Crystal & Symmetry & Theory & Result \\
\hline
FeSi-type manganese monosilicide(100) & - & DFT-r2SCAN & E$_{surf}$ 1.9 J m⁻² \\
V6NiGa & Pm-3 & DFT-r2SCAN & crystallographic density D$_{x}$ 6.92 g/cm3; signed distance to the hull of all other phases (positive above) 38 meV/atom; electronic density of states at the Fermi level N(E$_{F}$) 1.06 per eV per atom \\